Q: What does r2SCAN give for the Ni-Cu-Zn compound NiCuZn2 (Cmmm, No. 65)?
A: The color coordinate L* is 80, the CIELAB a* is 2, the CIELAB b* is 5 and the metric chroma C*ab is 6.

Task: estimate the r2SCAN result for Mg5Li3GeSb3 (R3m, No. 160).
Answer: electron DOS effective mass 0.70 m_e, effective density of states at the conduction band edge at room temperature 1.5e+19 per cm³, energy of the next conduction band above the lowest one 0.39 eV, hole eff. mass 0.62 m_e, effective hole mass for density of states calculations 1.4 m_e and effective density of states at the valence band edge at room temperature 4.2e+19 per cm³

Q: What does r²SCAN+rVV10 give for the Cs-In-Bi compound Cs3InBi2 (Ibam, No. 72)?
A: The average Bader volume per Cs atom is 44.2 Å^3, the average Bader volume per In atom is 27.7 Å^3 and the average Bader volume per Bi atom is 60.1 Å^3.

Task: estimate the r²SCAN+rVV10 result for KBiCuCl6 (potassium bismuth copper chloride) (C2, No. 5).
Answer: site-resolved magnetic moment (Cu) 0.60 Bohr magnetons

Task: estimate the r2SCAN result for the Pd-Ag-Bi compound Pd2AgBi (Fm-3m, No. 225) (remark: metallic, and in good metals electrons carry most of the heat).
Answer: electronic thermal conductivity LσT at room temperature (Wiedemann–Franz) 32 W/(m·K), K/μ 4.97, speed of longitudinal sound waves 3.55 km s⁻¹, shear sound velocity 1.41 km s⁻¹, average acoustic velocity 1.60 km s⁻¹, Debye temperature θD 181 K and glass limit of κ_lat 0.51 W/(m·K)

Task: estimate the r2SCAN result for Na3In2RhO6 (sodium indium rhodium oxide) (C2/m, No. 12).
Answer: hole effective mass mh* at 4° from [100] 3.8 m_e, effective mass of holes in the b direction 6.3 m_e and effective mass of holes at 4° to the ab-plane normal 11 m_e

Task: estimate the r2SCAN result for CoNi6Zn (P4/mmm).
Answer: bulk elastic modulus 204 GPa

Q: What does r2SCAN give for the La-Mg-In compound La3Mg2In4 (C2/m, No. 12)?
A: The elastic shear modulus is 34.6 GPa, the elastic modulus is 84.0 GPa, the Poisson ratio (ν) is 0.21, the D_calc is 5.93 g/cm3, the bulk modulus under hydrostatic loading is 46.5 GPa and the universal anisotropy index A^U is 0.76.

Task: estimate the r2SCAN result for the Mg-Zn-Ga compound MgZn2Ga2 (I4/mmm, No. 139).
Answer: spectral width of the hyperbolic regime 0.16 eV and ⟨ε2^inter⟩ (800–2500 nm) 15

Task: estimate the r2SCAN result for the Zr-Pd-Zn compound ZrPd4Zn5 (P4/mmm, No. 123).
Answer: N(EF) 0.39 per eV per atom

Q: What does r²SCAN+rVV10 give for CuInTiTe3 (P21/m)?
A: The closest Cu–Te contact distance is 2.58 Å, the closest Ti–Te contact distance is 2.69 Å and the closest In–Te contact distance is 3.21 Å.

Task: estimate the r²SCAN+rVV10 result for TlCuMnTe2 (thallium copper manganese telluride) (I-4m2, No. 119).
Answer: average Bader volume per Tl atom 30.7 Å^3, average Bader volume per Cu atom 15.8 Å^3, average Bader volume per Mn atom 14.1 Å^3 and average Bader volume per Te atom 35.2 Å^3

Task: estimate the r2SCAN result for parkerite-type Bi2Rh3S2.
Answer: imaginary part of the dielectric constant due to interband transitions at 3 eV 15 and imaginary part of the dielectric constant due to interband transitions at 5 eV 7.2

Task: estimate the r2SCAN result for SrPdCuSi2 (strontium palladium copper silicide) (I-4m2, No. 119).
Answer: closest Cu–Si contact distance 2.46 Å, closest Pd–Si contact distance 2.46 Å and closest Sr–Si contact distance 3.25 Å

Q: What does r2SCAN give for the Fe-Ni-Al compound Fe2NiAl (P4/mmm, No. 123)?
A: The site-resolved magnetic moment (Fe) is 2.70 Bohr magnetons, the site-resolved magnetic moment (Ni) is 0.34 Bohr magnetons and the site-resolved magnetic moment (Al) is -0.11 Bohr magnetons.

Task: estimate the r²SCAN+rVV10 result for C6H7N5O4S (P-1, No. 2).
Answer: closest H–O contact distance 1.00 Å, closest H–N contact distance 1.03 Å, closest C–H contact distance 1.08 Å, closest N–N contact distance 1.31 Å, closest C–N contact distance 1.33 Å and closest C–C contact distance 1.38 Å

Task: estimate the r2SCAN result for the Y-Pd-Au compound Y4PdAu3 (Pmm2, No. 25).
Answer: principal EFG component Vzz at the Pd site -6.23 ×10²¹ V/m², asymmetry parameter of the electric field gradient at Pd 0.24, absolute value of the nuclear quadrupole coupling constant of palladium 99.5 MHz and highest NQR transition frequency for Pd 29.5 MHz

Task: estimate the r2SCAN result for AgNbF6 (P-31c).
Answer: dE_g/dP -103 meV/GPa, calculated band-gap deformation potential dE_g/d ln V 0.94 eV, calculated dE_g^dir/d ln V 0.89 eV and bulk modulus under hydrostatic loading 9.1 GPa

Q: What does r²SCAN+U give for K2Ni2S3O12 (P2_13, No. 198)?
A: The ΔHf is -1.75 eV per atom.

Q: What does r²SCAN+rVV10 give for C11H8N2OPbS (P-1, No. 2)?
A: The ΔHf is -0.10 eV per atom.

Q: What does r2SCAN give for the Sc-Rh-Pt-Au compound Sc4Rh2PtAu (R-3m, No. 166) (remark: metallic, and in good metals electrons carry most of the heat)?
A: The K/μ is 3.48, the speed of longitudinal sound waves is 4.58 km s⁻¹, the shear sound velocity is 2.09 km s⁻¹, the average acoustic velocity is 2.36 km s⁻¹, the Debye temperature θD is 270 K and the glass limit of κ_lat is 0.72 W/(m·K).

Task: estimate the r2SCAN result for the Co-Zr-In compound Co2ZrIn (P6_3/mmc, No. 194).
Answer: V/N 16.1 Å³/atom

Q: What does r²SCAN+rVV10 give for O2Zn2F6 (P2/c, No. 13)?
A: The N(EF) is 0.13 per eV per atom.

Task: estimate the HSE06 result for IOF3 (P2_12_12_1, No. 19).
Answer: calculated E_gap 4.85 eV